DFT results

Crystal  Symmetry  Case  Method  Remark  Result
SbBr3  C2/m  -0.8% uniaxial strain along [100]  PBE+D3(BJ)  -  longest distance from Sb to its first shell of neighbours 2.832 Å; mean transverse strain 0.214 %
Al4P2AsSb  Pmm2  at 4 GPa  PBEsol  -  longest distance from Sb to its first shell of neighbours 2.573 Å; change in volume -4.810 %
ordered In0.5Ga0.5P0.5Sb0.5  Pmm2  -  PBE  -  longest distance from Sb to its first shell of neighbours 2.802 Å
Pt2GaSb  Pmn21  +2.4% biaxial strain in the (001) plane  PBEsol  -  longest distance from Sb to its first shell of neighbours 2.871 Å; strain normal to the (001) plane -3.019 %
In3AlSb4  Cm  +2% biaxial strain in the (010) plane  r2SCAN  -  longest distance from Sb to its first shell of neighbours 2.900 Å; strain normal to the (010) plane -1.192 %
In3AlN2Sb2  Pmm2  -  PBEsol  -  longest distance from Sb to its first shell of neighbours 3.298 Å
β-Sb2O3  -  +3% biaxial strain in the (001) plane  PBEsol  -  longest distance from Sb to its first shell of neighbours 2.065 Å; strain normal to the (001) plane -0.307 %
Sb2Se3  Pnma  -  PBE+D3(BJ)  -  longest distance from Sb to its first shell of neighbours 3.109 Å
Na3Sb  Pmm2  at 4 GPa  r2SCAN  doubtful  longest distance from Sb to its first shell of neighbours 3.318 Å
BiSbSeTe2  Imm2  +2.25% uniaxial strain along [100]  PBE  -  longest distance from Sb to its first shell of neighbours 3.338 Å; mean transverse strain -1.049 %
ordered In0.5Ga0.5As0.5Sb0.5  Pmm2  +2.4% uniaxial strain along [100]  PBE  -  longest distance from Sb to its first shell of neighbours 2.833 Å; mean transverse strain -0.576 %
InGa2Sb3  Imm2  +2% biaxial strain in the (001) plane  PBEsol  -  longest distance from Sb to its first shell of neighbours 2.838 Å; strain normal to the (001) plane -2.028 %